According to r2SCAN+rVV10, a surface N atom (bonded to H and Si, and to Si of the adsorbate; donating an H bond to N; level with the adsorbate-free surface's top heavy atom) beside the adsorbed product of the step N-H* + Si2H6 → N-SiH3* + SiH4 on β-Si3N4(0001) surface with 6.0 NH2 and 6.0 NH groups per nm² (adsorbed at an areal density of 0.67/nm²) (remark: the product may have lower forms) has a length of the N–H bond of 1.02 Å, a length of the N–Si bond of 1.73 Å, a N(surface)-Si(adsorbate) bond distance of 1.71 Å and a H···N distance as donor D in D–H···N of 2.03 Å.